homogeneous gas reaction in which TiH3Cl and SiH4 swap ligands to yield TiH4 and SiH3Cl | transition-state theory with Eckart tunneling on ωB97M-V//ωB97X-D3(BJ) (remark: not checked against measurements) | log10(k_∞/cm³ molecule⁻¹ s⁻¹) at 100 °C -27.0 | log10(k_∞/cm³ molecule⁻¹ s⁻¹) at 200 °C -23.8 | log10(k_∞/cm³ molecule⁻¹ s⁻¹) at 300 °C -21.8 | log10(k_∞/cm³ molecule⁻¹ s⁻¹) at 400 °C -20.4
the gas-phase ligand exchange RuCl4 + Si2H6 → RuHCl3 + SiH3SiH2Cl | transition-state theory with Eckart tunneling on CCSD(T)//ωB97X-D3(BJ) (ωB97X-V for some structures) (remark: not checked against measurements; a ground state's spin is unsure; a lower saddle may exist; its basis overbinds saddles with such heavy atoms, so the barrier is probably too low) | log10(k_∞/cm³ molecule⁻¹ s⁻¹) at 100 °C -21.2 | log10(k_∞/cm³ molecule⁻¹ s⁻¹) at 200 °C -19.7 | log10(k_∞/cm³ molecule⁻¹ s⁻¹) at 300 °C -18.6 | log10(k_∞/cm³ molecule⁻¹ s⁻¹) at 400 °C -17.9
the gas-phase protolysis Sn(CH3)4 + HCl → Sn(CH3)3Cl + CH4 | transition-state theory with Eckart tunneling on PW6B95-D3(BJ)//ωB97X-D3(BJ) (remark: the same calculation in ωB97M-V missed its lab check on rates) | log10(k_∞/cm³ molecule⁻¹ s⁻¹) at 100 °C -24.2 | log10(k_∞/cm³ molecule⁻¹ s⁻¹) at 200 °C -21.8 | log10(k_∞/cm³ molecule⁻¹ s⁻¹) at 300 °C -20.2 | log10(k_∞/cm³ molecule⁻¹ s⁻¹) at 400 °C -19.0
the gas-phase reaction MoO2(acac)2 + cyclo[NHSiH2NHSiH2] → MoO2(NHSiH2NHSiH2OC(CH3)(CHC(O)(CH3)))(acac), second reactant: a molecular model of a silazane ring of two Si; surface modeled: silicon nitride; acac: acetylacetonate | transition-state theory with Eckart tunneling on PW6B95-D3(BJ)//ωB97X-D3(BJ) (ωB97X-V for some structures) (remark: not checked against measurements; another of the model's groups binds in the highest saddle, which may lie too low; a structure keeps a stray imaginary mode; part of the path wasn't followed, so the barrier may be higher) | log10(k_∞/cm³ molecule⁻¹ s⁻¹) at 100 °C -19.8 | log10(k_∞/cm³ molecule⁻¹ s⁻¹) at 200 °C -19.1 | log10(k_∞/cm³ molecule⁻¹ s⁻¹) at 300 °C -18.6 | log10(k_∞/cm³ molecule⁻¹ s⁻¹) at 400 °C -18.3
reaction of MoCl3I with HI to form MoCl2I2 and HCl in the gas phase | transition-state theory with Eckart tunneling on r²SCAN-D4//ωB97X-D3(BJ) (remark: the same calculation in ωB97M-V missed its lab check on rates; part of the path wasn't followed, so the barrier may be higher) | log10(k_∞/cm³ molecule⁻¹ s⁻¹) at 100 °C -19.9 | log10(k_∞/cm³ molecule⁻¹ s⁻¹) at 200 °C -18.6 | log10(k_∞/cm³ molecule⁻¹ s⁻¹) at 300 °C -17.6 | log10(k_∞/cm³ molecule⁻¹ s⁻¹) at 400 °C -17.0
reaction of gaseous Mo(CH2CHCH2)Cp(CO)2 with SiCl4 to give MoCpCl(CO)2 and SiCl3CH2CHCH2 | transition-state theory with Eckart tunneling on ωB97M-V//ωB97X-D3(BJ) (remark: not checked against measurements; part of the path wasn't followed, so the barrier may be higher) | log10(k_∞/cm³ molecule⁻¹ s⁻¹) at 100 °C -38.3 | log10(k_∞/cm³ molecule⁻¹ s⁻¹) at 200 °C -33.5 | log10(k_∞/cm³ molecule⁻¹ s⁻¹) at 300 °C -30.3 | log10(k_∞/cm³ molecule⁻¹ s⁻¹) at 400 °C -28.1
gas-phase oxidative addition of HBr to Pt(CH3)2(CO)2 to form PtH(CH3)2Br(CO)2 | transition-state theory with Eckart tunneling on CCSD(T)//ωB97X-D3(BJ) (remark: the same calculation in ωB97M-V missed its lab check on rates; may be far slower at low pressure; its basis overbinds saddles with such heavy atoms, so the barrier is probably too low) | log10(k_∞/cm³ molecule⁻¹ s⁻¹) at 100 °C -27.8 | log10(k_∞/cm³ molecule⁻¹ s⁻¹) at 200 °C -24.7 | log10(k_∞/cm³ molecule⁻¹ s⁻¹) at 300 °C -22.7 | log10(k_∞/cm³ molecule⁻¹ s⁻¹) at 400 °C -21.2
the gas-phase protolysis SiHCl3 + CH3SH → SiCl3SCH3 + H2 | transition-state theory with Eckart tunneling on CCSD(T)//ωB97X-D3(BJ) (remark: the same calculation in ωB97M-V missed its lab check on rates) | log10(k_∞/cm³ molecule⁻¹ s⁻¹) at 100 °C -40.8 | log10(k_∞/cm³ molecule⁻¹ s⁻¹) at 200 °C -35.4 | log10(k_∞/cm³ molecule⁻¹ s⁻¹) at 300 °C -31.7 | log10(k_∞/cm³ molecule⁻¹ s⁻¹) at 400 °C -29.1
the gas-phase insertion SiF4 + SiHCl → SiHClFSiF3 | transition-state theory with Eckart tunneling on ωB97M-V//ωB97X-D3(BJ) (remark: this method missed its lab check on rates; may be far slower at low pressure) | log10(k_∞/cm³ molecule⁻¹ s⁻¹) at 100 °C -19.0 | log10(k_∞/cm³ molecule⁻¹ s⁻¹) at 200 °C -17.9 | log10(k_∞/cm³ molecule⁻¹ s⁻¹) at 300 °C -17.1 | log10(k_∞/cm³ molecule⁻¹ s⁻¹) at 400 °C -16.5
gas-phase abstraction Co(Me-amd)2 + CH3 → Co(CH3NC(CH3)NCH2)(Me-amd) + CH4, Me-amd: N,N'-dimethylacetamidinate | transition-state theory with Eckart tunneling on r²SCAN-D4//ωB97X-D3(BJ) (remark: not checked against measurements) | log10(k_∞/cm³ molecule⁻¹ s⁻¹) at 100 °C -15.0 | log10(k_∞/cm³ molecule⁻¹ s⁻¹) at 200 °C -14.8 | log10(k_∞/cm³ molecule⁻¹ s⁻¹) at 300 °C -14.6 | log10(k_∞/cm³ molecule⁻¹ s⁻¹) at 400 °C -14.4
the gas-phase reaction Ru(EtCp)(dmpd) + Si(NH2)4 → Ru(EtCp)(NH2) + Si(NH2)3(CH(C(CH2)(CH3))2), second reactant: a molecular model of an amino group; surface modeled: silicon nitride; dmpd: 2,4-dimethylpentadienyl | transition-state theory with Eckart tunneling on ωB97M-V//ωB97X-D3(BJ) (remark: not checked against measurements; another of the model's groups binds in the highest saddle, which may lie too low) | log10(k_∞/cm³ molecule⁻¹ s⁻¹) at 100 °C -47.2 | log10(k_∞/cm³ molecule⁻¹ s⁻¹) at 200 °C -39.6 | log10(k_∞/cm³ molecule⁻¹ s⁻¹) at 300 °C -35.5 | log10(k_∞/cm³ molecule⁻¹ s⁻¹) at 400 °C -32.7
gas-phase protolysis TiCpCl3 + CH3OH → Ti(CH3O)Cl3 + CpH | transition-state theory with Eckart tunneling on r²SCAN-D4//ωB97X-D3(BJ) (remark: the same calculation in ωB97M-V missed its lab check on rates; part of the path wasn't followed, so the barrier may be higher) | log10(k_∞/cm³ molecule⁻¹ s⁻¹) at 100 °C -25.3 | log10(k_∞/cm³ molecule⁻¹ s⁻¹) at 200 °C -23.2 | log10(k_∞/cm³ molecule⁻¹ s⁻¹) at 300 °C -21.8 | log10(k_∞/cm³ molecule⁻¹ s⁻¹) at 400 °C -20.8
reaction of GeH3OCH3 with CH3OH to form GeH2(OCH3)2 and H2 in the gas phase | transition-state theory with Eckart tunneling on PW6B95-D3(BJ)//ωB97X-D3(BJ) (remark: the same calculation in ωB97M-V missed its lab check on rates) | log10(k_∞/cm³ molecule⁻¹ s⁻¹) at 100 °C -34.0 | log10(k_∞/cm³ molecule⁻¹ s⁻¹) at 200 °C -29.9 | log10(k_∞/cm³ molecule⁻¹ s⁻¹) at 300 °C -27.2 | log10(k_∞/cm³ molecule⁻¹ s⁻¹) at 400 °C -25.3
the gas-phase abstraction Ir(EtCp)(CO)2 + Cl → Ir(cyclo[C(CH2CH2)CHCHCHCH])(CO)2 + HCl | transition-state theory with Eckart tunneling on PBE0-D3(BJ)//ωB97X-D3(BJ) (remark: not checked against measurements; the pair may be trapped as a complex) | log10(k_∞/cm³ molecule⁻¹ s⁻¹) at 100 °C -9.4 | log10(k_∞/cm³ molecule⁻¹ s⁻¹) at 200 °C -9.4 | log10(k_∞/cm³ molecule⁻¹ s⁻¹) at 300 °C -9.6 | log10(k_∞/cm³ molecule⁻¹ s⁻¹) at 400 °C -9.8
gas-phase oxidative addition of NH3 to Ru(CH2CHCH2)2 to form RuH(CH2CHCH2)2(NH2) | transition-state theory with Eckart tunneling on PW6B95-D3(BJ)//ωB97X-D3(BJ) (remark: the same calculation in ωB97M-V missed its lab check on rates; may be far slower at low pressure) | log10(k_∞/cm³ molecule⁻¹ s⁻¹) at 100 °C -17.6 | log10(k_∞/cm³ molecule⁻¹ s⁻¹) at 200 °C -16.9 | log10(k_∞/cm³ molecule⁻¹ s⁻¹) at 300 °C -16.3 | log10(k_∞/cm³ molecule⁻¹ s⁻¹) at 400 °C -15.9
the gas-phase abstraction WOF4 + SiH3 → WOF3 + SiH3F | transition-state theory with Eckart tunneling on ωB97M-V//ωB97X-D3(BJ) (remark: not checked against measurements; a lower saddle may exist; strong spin-orbit coupling is left out) | log10(k_∞/cm³ molecule⁻¹ s⁻¹) at 100 °C -16.7 | log10(k_∞/cm³ molecule⁻¹ s⁻¹) at 200 °C -16.0 | log10(k_∞/cm³ molecule⁻¹ s⁻¹) at 300 °C -15.5 | log10(k_∞/cm³ molecule⁻¹ s⁻¹) at 400 °C -15.1